DFT results

cubic Al3Sc in Pm-3m, cubic, L12 structure, under a constant hydrostatic tension of 2 GPa, in tension along [100], other stresses relaxed, stress and strain counted from the hydrostatic state / DFT (r2SCAN) (remark: past the first instability in r2SCAN) / spacing of the Al-Al neighbours stretched most by the load at 27.5% strain in tension: 3.296 Å / spacing of the Al-Al neighbours stretched most by the load at 30% strain in tension: 3.335 Å / spacing of the Al-Al neighbours stretched most by the load at 32.5% strain in tension: 3.374 Å / spacing of the Al-Al neighbours stretched most by the load at 35% strain in tension: 3.413 Å
cubic Al2Pt in Fm-3m, cubic, fluorite-type structure, under a constant hydrostatic pressure of 8 GPa, in shear on (001) along [110], other stresses relaxed, stress and strain counted from the hydrostatic state / DFT (r2SCAN) (remark: past the first instability in r2SCAN) / interatomic distance of the Al-Al neighbours stretched most by the load at 10.5% strain in shear: 3.064 Å / interatomic distance of the Al-Al neighbours stretched most by the load at 14% strain in shear: 3.135 Å / interatomic distance of the Al-Al neighbours stretched most by the load at 17.5% strain in shear: 3.215 Å / interatomic distance of the Al-Al neighbours stretched most by the load at 21% strain in shear: 3.295 Å / interatomic distance of the Al-Al neighbours stretched most by the load at 24.5% strain in shear: 3.382 Å / interatomic distance of the Al-Al neighbours stretched most by the load at 28% strain in shear: 3.472 Å